{"compound": "HfHgGa2", "space_group": "P4/mmm", "method": "PBEsol", "density of states N(E) averaged over approximately E_F ± 0.2 eV [states/eV per atom]": 0.341, "mean carrier speed at the Fermi energy [10⁵ m/s]": 7.358, "Hill-averaged shear modulus G_H [GPa]": 43.78, "isotropic Young's modulus in the Voigt–Reuss–Hill (VRH) scheme [GPa]": 116.2, "second-order elastic constant C11 [GPa]": 159.2, "second-order elastic constant C12 [GPa]": 102.6}
{"compound": "Sc4S2SeTe3", "space_group": "Imm2", "method": "PBEsol", "density of states N(E) averaged over approximately E_F ± 0.2 eV [states/eV per atom]": 0.489}
{"compound": "BaIrSiO6", "space_group": "P312", "system": "using the BaIrGeO6 cell parameters", "method": "optB88-vdW", "density of states N(E) averaged over approximately E_F ± 0.2 eV [states/eV per atom]": 0.668, "electron spin polarization in an energy window around E_F [%]": 25.54, "maximum local spin moment [μ_B]": 0.544}
{"compound": "Hf2ReS5Te", "space_group": "Cm", "method": "r2SCAN+D3(BJ)", "remark": "doubtful: the average over energy may be far from the value at the Fermi level itself, and can even change the other way", "density of states N(E) averaged over approximately E_F ± 0.2 eV [states/eV per atom]": 0.357}
{"compound": "Ti4WCo", "space_group": "Cmmm", "method": "HISS+SOC", "density of states N(E) averaged over approximately E_F ± 0.2 eV [states/eV per atom]": 0.876}
{"compound": "Ag2In2GaSn3", "space_group": "C222", "system": "+2% biaxial strain in the (100) plane, other dimensions held", "method": "PBEsol+D3(BJ)", "remark": "doubtful", "density of states N(E) averaged over approximately E_F ± 0.2 eV [states/eV per atom]": 0.353}
{"compound": "SrPd2Si2", "space_group": "P4/nmm", "system": "+2.25% [001]/[110] shear strain", "method": "r2SCAN", "density of states N(E) averaged over approximately E_F ± 0.2 eV [states/eV per atom]": 0.428, "energy relative to the unstrained structure [meV per atom]": 1.675, "τ_shear [GPa]": 1.294}
{"compound": "Ce2AsCl2I", "space_group": "P4mm", "system": "+3% strain along the [001] axis, no transverse cell relaxation", "method": "optB86b-vdW", "density of states N(E) averaged over approximately E_F ± 0.2 eV [states/eV per atom]": 2.428, "electron spin polarization in an energy window around E_F [%]": 96.43, "maximum local spin moment [μ_B]": 1.036}
{"compound": "Hf2VS2Se4", "space_group": "P-3m1", "system": "+1.6% uniaxial strain along [0001], other dimensions held", "method": "PBEsol", "density of states N(E) averaged over approximately E_F ± 0.2 eV [states/eV per atom]": 0.229, "electron spin polarization in an energy window around E_F [%]": 77.51, "maximum local spin moment [μ_B]": 1.489}
{"compound": "CrS (chromium monosulfide)", "space_group": "P6_3/mmc", "method": "LAK", "remark": "not the ground state", "density of states N(E) averaged over approximately E_F ± 0.2 eV [states/eV per atom]": 0.422, "electron spin polarization in an energy window around E_F [%]": 99.28, "maximum local spin moment [μ_B]": 3.852, "measured": "CrS (C2/c): ordered moment 3.4 μB (for Cr, 77 K)"}
{"compound": "Au2InBi2", "space_group": "P6_3/mmc", "method": "r2SCAN", "density of states N(E) averaged over approximately E_F ± 0.2 eV [states/eV per atom]": 0.345}
{"compound": "Sc2IrCoGa4", "space_group": "Amm2", "method": "r2SCAN", "density of states N(E) averaged over approximately E_F ± 0.2 eV [states/eV per atom]": 0.634}